Formula  Method  Remark  Result
single Al atom on free-standing graphene with an O-doped divacancy (4 rim C atoms replaced by O)  rev-vdW-DF2 on r2SCAN+rVV10 geometries  the same calculation in r2SCAN+rVV10 missed its lab check  binding energy at the most stable site, relative to the free atom (positive = bound) 1.62 eV; energy at the top of the pass-through barrier, relative to the atom far from the sheet -0.32 eV; energy change from an adatom on the pristine sheet to the most stable site -0.47 eV; energy at the through-sheet saddle point with respect to an adatom on the defect-free sheet 0.82 eV
single Sb atom on freestanding pristine monolayer TiS<sub>2</sub> in the 1T phase  RPBE on r2SCAN+rVV10 geometries  the same calculation in r2SCAN+rVV10 missed its lab check  binding energy at the most stable site, relative to the free atom (positive = bound) 1.19 eV; energy at the top of the pass-through barrier, relative to the atom far from the sheet 1.74 eV
one Pt atom on suspended single-layer 1H-MoS<sub>2</sub> with a vacancy cluster of one Mo plus three nearest-neighbour S atoms, cut from the top face  HSE06+rVV10 on r2SCAN+rVV10 geometries  the same calculation in r2SCAN+rVV10 missed its lab check  binding energy at the most stable site, relative to the free atom (positive = bound) 6.69 eV; energy at the top of the pass-through barrier, relative to the atom far from the sheet -4.65 eV; energy change from an adatom on the pristine sheet to the most stable site -3.80 eV; energy at the through-sheet saddle point with respect to an adatom on the defect-free sheet -1.77 eV
single Fe atom on free-standing graphene with an O-doped divacancy (4 rim C atoms replaced by O)  rev-vdW-DF2 on r2SCAN+rVV10 geometries  the same calculation in r2SCAN+rVV10 missed its lab check; a lower state that displaces an atom of the sheet isn't counted  binding energy at the most stable site, relative to the free atom (positive = bound) 1.51 eV; energy change from an adatom on the pristine sheet to the most stable site -0.97 eV
single Nb atom on freestanding 1H-phase NbS<sub>2</sub> monolayer with two S vacancies on opposite faces at nearest sites  r2SCAN+rVV10 on rev-vdW-DF2 geometries  this method missed its lab check; noisy, as this method makes the sheet falsely magnetic; a lower state that displaces an atom of the sheet isn't counted  binding energy at the most stable site, relative to the free atom (positive = bound) 6.47 eV; energy change from an adatom on the pristine sheet to the most stable site -0.11 eV
single Ca atom on freestanding pristine monolayer TiS<sub>2</sub> in the 1T phase  r2SCAN+rVV10  this method missed its lab check  binding energy at the most stable site, relative to the free atom (positive = bound) 5.01 eV; energy at the top of the pass-through barrier, relative to the atom far from the sheet -0.50 eV; energy at the most stable site relative to bulk Ca -2.78 eV; transition-state energy for passing through the sheet, relative to bulk Ca 1.74 eV
one Sr atom on defect-free freestanding single-layer 1H-MoS<sub>2</sub>  RPBE on r2SCAN+rVV10 geometries  the same calculation in r2SCAN+rVV10 missed its lab check  binding energy at the most stable site, relative to the free atom (positive = bound) 0.54 eV; energy at the top of the pass-through barrier, relative to the atom far from the sheet 6.40 eV
one tungsten atom on free-standing monolayer 1H-MoSe<sub>2</sub> with a vacancy of one molybdenum and all its six selenium neighbours  RPBE on r2SCAN+rVV10 geometries  the same calculation in r2SCAN+rVV10 missed its lab check; the empty opening is metastable  binding energy at the most stable site, relative to the free atom (positive = bound) 8.51 eV; energy at the top of the pass-through barrier, relative to the atom far from the sheet -7.54 eV; energy change from an adatom on the pristine sheet to the most stable site -7.53 eV; energy at the through-sheet saddle point with respect to an adatom on the defect-free sheet -6.56 eV
one Cd adatom on free-standing graphene with a ring vacancy, i.e. six atoms of one hexagon missing  rev-vdW-DF2 on r2SCAN+rVV10 geometries  the same calculation in r2SCAN+rVV10 missed its lab check  binding energy at the most stable site, relative to the free atom (positive = bound) 3.45 eV; energy change from an adatom on the pristine sheet to the most stable site -3.31 eV
one Mg atom on a free-standing octahedral (1T) HfS<sub>2</sub> monolayer missing one S atom from the upper face and a nearest S atom from the lower face  rev-vdW-DF2 on r2SCAN+rVV10 geometries  the same calculation in r2SCAN+rVV10 missed its lab check  binding energy at the most stable site, relative to the free atom (positive = bound) 1.38 eV; energy at the top of the pass-through barrier, relative to the atom far from the sheet 0.34 eV; energy change from an adatom on the pristine sheet to the most stable site -0.11 eV; energy at the through-sheet saddle point with respect to an adatom on the defect-free sheet 1.62 eV
one Ru atom on a free-standing octahedral (1T) TiS<sub>2</sub> monolayer missing one S atom from the upper face and a nearest S atom from the lower face  r2SCAN+rVV10  this method missed its lab check; includes a lasting relaxation of the sheet; the empty opening is metastable  binding energy at the most stable site, relative to the free atom (positive = bound) 5.17 eV; energy at the top of the pass-through barrier, relative to the atom far from the sheet -4.32 eV; energy at the most stable site relative to bulk Ru 1.50 eV; transition-state energy for passing through the sheet, relative to bulk Ru 2.35 eV; energy change from an adatom on the pristine sheet to the most stable site -0.22 eV; energy at the through-sheet saddle point with respect to an adatom on the defect-free sheet 0.63 eV
one Y atom on free-standing graphene with a four-atom hole (one C and its three neighbours) whose 6 rim atoms each carry one H  rev-vdW-DF2 on r2SCAN+rVV10 geometries  the same calculation in r2SCAN+rVV10 missed its lab check  binding energy at the most stable site, relative to the free atom (positive = bound) 3.59 eV; energy at the top of the pass-through barrier, relative to the atom far from the sheet -3.12 eV; energy change from an adatom on the pristine sheet to the most stable site -1.89 eV; energy at the through-sheet saddle point with respect to an adatom on the defect-free sheet -1.43 eV
Li/1H-WSe<sub>2</sub> free-standing monolayer with a four-Se vacancy cluster made of two adjacent empty columns (one Li atom)  RPBE on r2SCAN+rVV10 geometries  the same calculation in r2SCAN+rVV10 missed its lab check  binding energy at the most stable site, relative to the free atom (positive = bound) 1.95 eV; energy at the top of the pass-through barrier, relative to the atom far from the sheet -0.64 eV; energy change from an adatom on the pristine sheet to the most stable site -1.26 eV; energy at the through-sheet saddle point with respect to an adatom on the defect-free sheet 0.04 eV
one Au atom on free-standing pristine monolayer 1H-WS2  RPBE on r2SCAN+rVV10 geometries  the same calculation in r2SCAN+rVV10 missed its lab check  binding energy at the most stable site, relative to the free atom (positive = bound) 0.25 eV; energy at the top of the pass-through barrier, relative to the atom far from the sheet 7.73 eV
single Mo atom on S-deficient freestanding monolayer 1T-HfS<sub>2</sub>, one S atom removed from the top surface  r2SCAN+rVV10  this method missed its lab check  binding energy at the most stable site, relative to the free atom (positive = bound) 3.69 eV; energy at the top of the pass-through barrier, relative to the atom far from the sheet -0.79 eV; energy at the most stable site relative to bulk Mo 2.30 eV; transition-state energy for passing through the sheet, relative to bulk Mo 5.20 eV; energy change from an adatom on the pristine sheet to the most stable site -0.63 eV; energy at the through-sheet saddle point with respect to an adatom on the defect-free sheet 2.27 eV
Pd adatom on a free-standing 1H-MoSe<sub>2</sub> monolayer containing a single top-layer Se vacancy  HSE06+rVV10 on r2SCAN+rVV10 geometries  the same calculation in r2SCAN+rVV10 missed its lab check  binding energy at the most stable site, relative to the free atom (positive = bound) 4.21 eV; energy at the top of the pass-through barrier, relative to the atom far from the sheet 0.55 eV; energy change from an adatom on the pristine sheet to the most stable site -2.13 eV; energy at the through-sheet saddle point with respect to an adatom on the defect-free sheet 2.62 eV